Compound  Space group  Theory  Result
Y<sub>3</sub>ScTe<sub>6</sub>  R-3, #148  r2SCAN+rVV10  hull distance 84 meV/atom; E<sub>coh</sub> 4.77 eV per atom; crystal density 5.18 g cm⁻³; formation energy per atom including spin-orbit coupling -1.531 eV per atom
GdTiO<sub>3</sub>Cl  C2/m, #12  DFT-r2SCAN  average Bader charge of Gd 2.17 e; average Bader charge of Ti 2.34 e; average Bader charge of O -1.25 e; average Bader charge of Cl -0.77 e
Rh<sub>2</sub>Ga<sub>2</sub>Ge  P-3m1, #164  DFT-r2SCAN  ρ × λ (worst axis) 13.9 ×10⁻¹⁶ Ω m²
Pb<sub>3</sub>P<sub>2</sub>S<sub>8</sub>  P2<sub>1</sub>3, #198  r2SCAN+rVV10  NN P–S separation 2.04 Å; NN Pb–S separation 2.88 Å
SrIr<sub>2</sub>GaSi  P4/nmm, #129  DFT-r2SCAN  main component V<sub>zz</sub> of the EFG tensor at Sr 3.15 ×10²¹ V/m²; Sr quadrupolar asymmetry parameter η<sub>Q</sub> 0.00; Sr quadrupolar coupling magnitude 23.2 MHz; highest nuclear quadrupole resonance frequency of strontium 3.87 MHz; main component V<sub>zz</sub> of the EFG tensor at Ga -1.81 ×10²¹ V/m²; Ga quadrupolar asymmetry parameter η<sub>Q</sub> 0.00
BaCaAsCl  R3m  r2SCAN+rVV10  effective mass of electrons in the (001) plane 0.49 mₑ; effective electron mass in the c direction 0.48 mₑ
C<sub>7</sub>H<sub>7</sub>BF<sub>3</sub>KO  Pca2<sub>1</sub>, #29  r2SCAN+rVV10  occupation n_3p per K atom 6.0; normalized first moment of the occupied K 3p projected density of states about the VBM -12.19 eV; occupation n_1s per H atom 0.7; normalized first moment of the occupied H 1s projected density of states about the VBM -5.28 eV; occupation n_2p per B atom 1.0; normalized first moment of the occupied B 2p projected density of states about the VBM -6.25 eV
Sc4Pt3Zn  R-3m  DFT-r2SCAN  electronic DOS at the Fermi energy 0.60 per eV per atom
Cu<sub>2</sub>InTe<sub>3</sub>  Cc, #9  r2SCAN+rVV10  ρ × λ (worst axis) 34.7 ×10⁻¹⁶ Ω m²
C6H6O2S  P21/c  DFT-HSE06  theoretical direct gap E<sub>g</sub>^dir 3.10 eV; theoretical E<sub>g</sub>^SOC 3.06 eV
CuTcCl6  C2/m  r2SCAN+U+rVV10  V/N 22.7 Å³ per atom
Cr6AlSi  Pm-3  DFT-r2SCAN  V/N 12.4 Å³ per atom
Cs<sub>3</sub>Tm<sub>11</sub>Te<sub>18</sub>  C2/m, #12  r2SCAN+rVV10  occupation n_5p per Cs atom 6.0; normalized first moment of the occupied Cs 5p projected density of states about the VBM -8.74 eV; occupation n_5d per Tm atom 1.9; occupation n_5s per Te atom 1.7; normalized first moment of the occupied Te 5s projected density of states about the VBM -10.47 eV; occupation n_5p per Te atom 4.6
Ba<sub>2</sub>Au<sub>4</sub>SnGe<sub>3</sub>  P-4m2, #115  DFT-r2SCAN  density of states at the Fermi level with spin-orbit coupling 0.41 per eV per atom
Th₄SiPTe₂  P2/m  r2SCAN+rVV10  color coordinate L* 60; CIE a* 1; yellowness (b*) -4; C*<sub>ab</sub> 4
Rb3ZnF6  I4/m  DFT-r2SCAN  Zn magnetic moment 0.30 Bohr magnetons
Sr3Cu2Ag4  C2/m  DFT-r2SCAN  average Bader charge of Sr 1.38 e; average Bader charge of Cu -0.54 e; average Bader charge of Ag -0.77 e
Ca<sub>2</sub>ScNpN<sub>4</sub>  P2/m, #10  DFT-r2SCAN  effective mass of electrons along the crystallographic b axis 0.23 mₑ; electron effective mass at 18° from the normal to the ab plane 0.49 mₑ; electron effective mass at 18° from the a axis 1.4 mₑ
ThI₂Cl₂  C2/m  DFT-HSE06  theoretical E<sub>g</sub> 3.70 eV
CsBiCuF<sub>6</sub>  P1, #1  r2SCAN+U  hull distance 62 meV/atom; crystal density 4.91 g cm⁻³; formation energy per atom including spin-orbit coupling -2.375 eV per atom
HfVB2  Amm2  DFT-r2SCAN  ΔH<sub>f</sub> -0.77 eV per atom
CaYV<sub>2</sub>O<sub>6</sub>  P2<sub>1</sub>, #4  r2SCAN+U  mean Bader atomic volume of calcium 11.2 Å3; mean Bader atomic volume of yttrium 11.9 Å3; mean Bader atomic volume of vanadium 7.2 Å3; mean Bader atomic volume of oxygen 12.1 Å3
RbCdPuBr<sub>6</sub>  P-31c, #163  r2SCAN+rVV10  energy offset ΔE to the next same-spin valence band 0.00 eV; energy distance to the opposite-spin VBM 1.73 eV
RbAuTlSb  Amm2  r2SCAN+rVV10  density of states at the Fermi level with spin-orbit coupling 0.14 per eV per atom